formula; system; functional; remark; ΔEb(V 2p3/2) relative to the V site with bonds to O and 3 Cl in an isolated VOCl3 molecule [eV]
hydroxylated α-cristobalite SiO2(101) (single silanols, 4.9 OH/nm²); "V atom (in ClOV; bonded to O and Cl, and to 2 O of the surface) of the adsorbed product of the step O-VOCl2* + H → O-VOCl* + HCl (earlier: VOCl3 binds at O-H and loses Cl as HCl), coverage 0.61 × 10¹⁴ cm⁻²"; HSE06 ΔSCF on r²SCAN+rVV10 geometries; "not checked against measurements; the product may have lower forms; less sure, as electrons probably drifted into a level that the hole pulls down; about the mean of a spin-split line; less sure for a transition metal in a compound"; -2.23